α-cristobalite SiO2(101) with 4.9 single silanols per nm², N atom (in C10H24N3O3W; bonded to 2 C and W) of the adsorbed product of the step O-W(NtBu)2(NMe2)* + O3 → O-W(NtBu)2(NMeCH2-OOOH)* (earlier: W(NtBu)2(NMe2)2 binds at O-H and loses NMe2 as HNMe2), coverage 0.61 per nm²
functional: r2SCAN ΔSCF on r2SCAN+rVV10 geometries
remark: not checked against measurements; the product may have lower forms
ΔBE(N 1s) relative to N coordinated to 2 C and one W in gaseous W(NtBu)2(NMe2)2: 0.88 eV
initial-state part of the N 1s shift (relative to N bonded to 2 C and W in gaseous W(NtBu)2(NMe2)2): 1.37 eV
final-state (screening) part of the N 1s shift (relative to N bonded to 2 C and W in gaseous W(NtBu)2(NMe2)2): -0.49 eV

GaN/Si<sub>3</sub>N<sub>4</sub> heterostructure formed on the polar surfaces of GaN, N atom (bonded to 1 H at 1.02 Å and 3 Ga at 1.93 to 1.95 Å; bonded to the added H; 0.9 Å into the GaN from the interface at the N face (000-1) of GaN) at interstitial H (charge +1; 0.2 Å into the amorphous Si3N4 from the interface at the N face (000-1) of GaN) in a stack
functional: r2SCAN ΔSCF on HSE06 geometries
remark: atoms' shifts narrowly missed their lab check; one small model of the interface
N 1s CLS vs. the same atom with the defect absent: 2.59 eV

amorphous HfO<sub>2</sub> surface at a coverage of 6.7 F atoms per nm², N atom (bonded to 3 Si, and to Hf of the surface) of intact adsorbed trisilylamine, adsorbed at a surface density of 0.84 × 10¹⁴ per cm²
functional: r2SCAN ΔSCF on r2SCAN+rVV10 geometries
remark: not checked against measurements; one small patch, and a learned potential made the glass; the surface is metastable, as it has a lower form
N 1s binding energy shift relative to N bonded to 3 Si in gas-phase SiH<sub>3</sub>(NSi<sub>2</sub>H<sub>6</sub>): 0.64 eV
initial-state N 1s chemical shift referenced to N bonded to 3 Si atoms in the free SiH<sub>3</sub>(NSi<sub>2</sub>H<sub>6</sub>) molecule: 1.94 eV
N 1s BE shift due to final-state effects, referenced to N with 3 bonded Si neighbors in SiH<sub>3</sub>(NSi<sub>2</sub>H<sub>6</sub>) vapor: -1.30 eV

HfO2 on GaN(0001), N atom (bonded to 1 O at 1.48 Å and 3 Ga at 1.95 to 1.99 Å; 0.0 Å from the defect's centre; 0.9 Å into the GaN from the interface at the N face (000-1) of GaN) at an N dangling bond (backed by three Ga) (charge +1; 0.9 Å into the GaN from the interface at the N face (000-1) of GaN) in a stack
functional: r2SCAN ΔSCF on HSE06 geometries
remark: atoms' shifts narrowly missed their lab check; one small model of the interface; the defect has rebonded away from its first site
ΔBE(N 1s) vs. the interior average of defect-free GaN: 1.68 eV